DFT results

## SrZnGe2 (Cmcm, no. 63)
r2SCAN meta-GGA results
absorption cross section per particle volume (C_abs/V) for a small sphere immersed in water, 400 to 700 nm: 19 μm²/μm³
absorption cross section per particle volume (C_abs/V) for a small sphere immersed in water, 700 to 1350 nm: 5.0 μm²/μm³